Simulation summary

compound & space group & theory & average volume per atom [A^3/atom] \\
\hline
La2Rh8As & Amm2 & r²SCAN & 18 \\